DFT results

[harmonic transition-state theory on RPBE//rev-vdW-DF2] adsorbed HCHO → adsorbed HCO + adsorbed H on Rh(111) bearing 2.5 Me-amd ligands per nm², 1.57 nm² cell, Me-amd: N,N'-dimethylacetamidinate: log10 of the forward rate constant in s⁻¹ (200 °C) = 13.0, log10 of the forward rate constant in s⁻¹ (300 °C) = 13.1, log10 of the forward rate constant in s⁻¹ (400 °C) = 13.1, log10 of the backward rate constant in s⁻¹ (300 °C, per site at unit coverages) = 6.9
[harmonic transition-state theory on rev-vdW-DF2] H2(ads) → 2 H(ads) on acac-covered Ir(211) (2.2 ligands nm⁻²), 1.82 nm² cell, acac: acetylacetonate (remark: this method missed its lab check on clean surfaces' barriers; it may split as it lands; the saddle is mainly another motion than the bond's breaking): log10 of the forward rate constant in s⁻¹ (200 °C) = 9.6, log10 of the forward rate constant in s⁻¹ (300 °C) = 9.9, log10 of the forward rate constant in s⁻¹ (400 °C) = 10.2
[harmonic transition-state theory on rev-vdW-DF2] reaction MoH2Cp2* → MoHCp2* + H* on Mo(110) precovered with 1.7 (Cp) per nm², 1.75 nm² cell (remark: this method missed its lab check on clean surfaces' barriers; an adsorbate's ring lies on the surface, and has nearly left its metal; may be too fast, as any rise to the separated fragments isn't counted): log10 of the forward rate constant in s⁻¹ (200 °C) = 11.4, log10 of the forward rate constant in s⁻¹ (300 °C) = 11.7, log10 of the forward rate constant in s⁻¹ (400 °C) = 11.9